Calculated properties

According to PBEsol, In at the Si position (next to 6 Ni and 3 Pd) in Ni₃Pd₃GeSi₂ (space group P6̄) (In doping level: 25%) has a density of electronic states g(E) within roughly 0.4 eV on either side of the Fermi level of 0.372 states/eV per atom.
According to r2SCAN+rVV10, ordered Hf₀.₈Zr₀.₂Se₂ (space group C2/m) (remark: doubtful: it includes the strain energy of another functional's geometry) has a ΔHf of -1.56 eV atom⁻¹.
At the PBEsol level, La₂OS₂ (space group P2₁/c) shows a density ρ of 5.432 g/cm³, an avg. NN distance rNN of 2.576 Å, a unit-cell edge length a of 8.584 Å, a lattice parameter b of 7.252 Å, a unit cell dimension c of 7.098 Å and a lattice angle β of the conventional cell of 97.91 °.
At the LDA level, ordered Zn₀.₅Hg₀.₅S₀.₅Te₀.₃₇₅Se₀.₁₂₅ (space group P3m1) (remark: doubtful: it includes the strain energy of another functional's geometry) shows a mixing energy relative to ZnHgSSe and ZnHgSTe in the P3m1 structure of 1.827 meV/atom.
At the r2SCAN level, ordered Sn₀.₅Ge₀.₅Se₂ (space group P2₁/c) shows a density of electronic states g(E) within roughly 0.4 eV on either side of the Fermi level of 0.194 states/eV per atom.
According to PBEsol, a neutral Te-on-Ag antisite defect in silver indium telluride (space group R3̄m) (28-atom host supercell, chemical potentials taken from the elemental phases) has a ΔEf of 0.28 eV.
At the r2SCAN level, SbTaSe₄ (space group Cm) (remark: doubtful: it includes the strain energy of another functional's geometry) shows a ΔHf of -0.43 eV atom⁻¹.
According to PBE, the (001) facet of W₂VSi₆ (space group Fmmm) (20.4 Å slab) has an E_surf of 2.26 J m⁻².